Task: estimate the r²SCAN result for Ti₄Os₅Ge (No. 83).
Answer: V/N 14.4 Å³/atom

Q: What does HSE06 give for Ba₂HfZrO₆ (No. 225)?
A: The magnetization M is 0.00 μ_B/atom.

Task: estimate the r²SCAN result for Ag₅Al₂O₄ (No. 164).
Answer: magnetization M 0.00 μ_B/atom

Task: estimate the r²SCAN result for Sr₃Y₂Mo₃O₆N₆ (No. 206).
Answer: magnetization M 0.00 μ_B/atom

Q: What does r²SCAN+U give for Ca₃Co(SeO₃)₄ (No. 88) (remark: the magnetic order is undecided)?
A: The magnetization M is 0.15 μ_B/atom.

Q: What does GGA-PBEsol give for Pd₈InB (No. 156)?
A: The ρ_calc is 11.28 g/cm3, the formation energy with respect to competing phases is 21 meV per atom and the electronic density of states at the Fermi level N(EF) is 0.62 per eV per atom.

Q: What does RPBE give for the (201̄) surface plane of WAs₂ (tungsten diarsenide) (No. 12)?
A: The ΔE_NH₃* (RPBE) is -0.15 eV.

Q: What does r²SCAN give for NaSr₂Ti₃ON₅ (No. 129)?
A: The bulk modulus B is 119 GPa.